formula; space group; system; functional; formation energy [eV per atom]; measured
Na15TlPt8H16F64; C2, No. 5; -; DFT (r2SCAN); -2.09; -
RbGd2CuTe4; Cmcm, No. 63; -; r²SCAN+rVV10; -1.35; -
Zr5TaC6; C2/m, No. 12; -; r²SCAN+rVV10; -1.01; -
CrWO4; C2/m, No. 12; -; DFT (r2SCAN); -2.35; -
Sc2Sn2O7; P21/m, No. 11; -; r²SCAN+rVV10; -2.59; -
La2InN; P63/mmc, No. 194; -; DFT (r2SCAN); -0.95; -
Ag2BiGa2Al7S16; C2; -; hybrid DFT (HSE06); -0.91; -
Mg4Te3Se; Pm-3m; -; DFT (r2SCAN); -1.07; -
La2Pt3Ge; Pmm2, No. 25; -; DFT (r2SCAN); -1.16; -
LaAlH6; R-3m, No. 166; -; DFT (r2SCAN); -0.43; -
Sm3AlO6; R-3, No. 148; -; DFT (r2SCAN); -3.57; -
TiNb3C4; Cmmm, No. 65; -; DFT (r2SCAN); -0.74; -
cubic perovskite lanthanum gallium oxide; -; -; DFT (r2SCAN); -2.93; -
BiSbS3; Pnma, No. 62; -; r²SCAN+D4; -0.38; -
InIr2O6; P21/m, No. 11; -; SCAN; -1.08; -
LaSc7In8Se16; C2/m, No. 12; -; DFT (r2SCAN); -1.38; -
InGa2AlO6; Pna21; -; DFT (r2SCAN); -2.29; -
Sc6F; P-31m, No. 162; no spin; DFT (r2SCAN); -0.72; -
inverse spinel magnesium aluminum oxide; P4122, No. 91; -; DFT (r2SCAN); -3.26; MgAl2O4 (spinel, Fd-3m): formation enthalpy = -2299.3 kJ/mol, or -3.4044 eV/atom (298 K)
BaAlIO6; P312, No. 149; -; hybrid DFT (HSE06); -1.80; -
SrAg2SiS4; I222, No. 23; -; DFT (r2SCAN); -1.02; -
ordered CdTe0.2S0.8; I-4m2, No. 119; -; DFT (r2SCAN); -0.74; -
YIn(AsO4)2; I-4m2, No. 119; -; B3LYP; -1.99; -
SrGa; R-3m, No. 166; -; r²SCAN+rVV10; -0.48; -